- the gas-phase reaction As(NEt2)3 → As(NHEt)(NEt2)2 + C2H4: PBE0-D3(BJ) (remark: not checked against measurements) reaction enthalpy at 298 K 85.6 kJ/mol, reaction entropy at 298 K and 1 bar 174 J/(mol K)
- gas-phase reaction CH3CH(CH3)NCCHNC(CH3)CH3 → CH3C(CH3)NCHCN + CH3CHCH3: RPBE//PBE0-D3(BJ) (remark: not checked against measurements) reaction enthalpy at 298 K 146.8 kJ/mol
- WF$_{5}$ + HF abstraction channel of the gas-phase H + WF$_{6}$ reaction: CCSD(T)//ωB97X-D3(BJ) (remark: the same calculation in ωB97M-V missed its lab check on transition metals' reaction enthalpies; strong spin-orbit coupling is left out) reaction enthalpy at 298 K -70.3 kJ/mol
- gas-phase reaction SiMe3(NHEt) → SiMe3(NH2) + C2H4: CCSD(T)//PBE0-D3(BJ) (remark: not checked against measurements) reaction enthalpy at 298 K 61.6 kJ/mol
- gas-phase insertion WH2Cp2 + SiCl2 → WH(SiHCl2)Cp2: PBE0-D3(BJ)//ωB97X-D3(BJ) (remark: the same calculation in ωB97M-V missed its lab check on transition metals' reaction enthalpies) reaction enthalpy at 298 K -223.4 kJ/mol
- gas-phase reaction RuHF5 → RuF4 + HF: ωB97M(2)//PBE0-D3(BJ) (remark: not checked against measurements; a species has a lower, rearranged form) reaction enthalpy at 298 K -216.5 kJ/mol
- Ga(C$_{2}$H$_{5}$)$_{3}$ + SiH$_{4}$ → Ga(C$_{2}$H$_{5}$)$_{2}$(SiH$_{3}$) + C$_{2}$H$_{6}$ (silylation, gas phase): PW6B95-D3(BJ)//ωB97X-D3(BJ) (remark: not checked against measurements) reaction enthalpy at 298 K -38.8 kJ/mol
- the gas-phase reaction Pt(CH3)3Cp → Pt(CH3)Cp + C2H6: r2SCAN+rVV10//PBE0-D3(BJ) (remark: not checked against measurements; a ground state's spin is unsure) reaction enthalpy at 298 K 103.5 kJ/mol
- the gas-phase reaction MoF6 + Si(NH2)4 → Mo(NH2)F5 + SiF(NH2)3, second reactant: a molecular model of an amino group; surface modeled: silicon nitride: PW6B95-D3(BJ)//ωB97X-D3(BJ) (remark: not checked against measurements) reaction enthalpy at 298 K -73.8 kJ/mol
- gas-phase protolysis WH2Cp2 + HCOOH → WH2(HCOO)Cp + CpH: r2SCAN-D4//ωB97X-D3(BJ) (remark: the same calculation in ωB97M-V missed its lab check on transition metals' reaction enthalpies) reaction enthalpy at 298 K 131.6 kJ/mol
- gas-phase reaction Ir(acac)(cod) → Ir(acac) + cod, acac: acetylacetonate, cod: 1,5-cyclooctadiene: ωB97M(2)//PBE0-D3(BJ) (remark: not checked against measurements) reaction enthalpy at 298 K 515.3 kJ/mol
- the gas-phase insertion Al(CH3)2Cl + SiCl2 → Al(SiCl3)(CH3)2: PBE0-D3(BJ)//ωB97X-D3(BJ) reaction enthalpy at 298 K -90.8 kJ/mol
- SiH$_{3}$N(CH$_{3}$)$_{2}$ + AlI$_{3}$ → SiH$_{2}$IN(CH$_{3}$)$_{2}$ + AlHI$_{2}$ (gas-phase ligand exchange): PW6B95-D3(BJ)//ωB97X-D3(BJ) (remark: not checked against measurements) reaction enthalpy at 298 K 40.9 kJ/mol
- the gas-phase reaction C6H6 → cyclo[CCCHCHCHCH] + H2: r2SCAN-D4//PBE0-D3(BJ) (remark: not checked against measurements) reaction enthalpy at 298 K 393.0 kJ/mol
- vapor-phase oxidative addition (OA) step Pt(CH$_{3}$)$_{2}$ + NH$_{3}$ → PtH(CH$_{3}$)$_{2}$(NH$_{2}$): CCSD(T)//ωB97X-D3(BJ) (remark: the same calculation in ωB97M-V missed its lab check on transition metals' reaction enthalpies; a species has a lower, rearranged form) reaction enthalpy at 298 K 5.8 kJ/mol
- protonolysis reaction AlF$_{3}$ + CH$_{3}$CH(CH$_{3}$)OH → Al(CH$_{3}$CH(CH$_{3}$)O)F$_{2}$ + HF in the gas phase: ωB97M-V//ωB97X-D3(BJ) reaction enthalpy at 298 K 37.3 kJ/mol, Gibbs energy of reaction at 100 °C and 1 bar 45.8 kJ/mol, Gibbs energy of reaction at 200 °C and 1 bar 48.9 kJ/mol, Gibbs energy of reaction at 300 °C and 1 bar 52.0 kJ/mol, Gibbs energy of reaction at 400 °C and 1 bar 55.2 kJ/mol